Computed values

r²SCAN+U predicts that a neutral O vacancy in spinel CoFe2O4 [Fd-3m] (O-rich) has an E<sub>f</sub> of 4.54 eV.